Within RPBE-D3(0) on r2SCAN+rVV10 geometries, one NO molecule on free-standing nanoporous graphene (one C6 ring removed, 6 edge atoms each passivated by one H) (remark: r2SCAN+rVV10 missed its lab check on the few such cases measured; bonds of the sheet break open; the molecule pulls one of the sheet's atoms from its place; one such state, which may not be the lowest) is found to have an E(chemisorbed) − E(free gas) of 0.528 eV.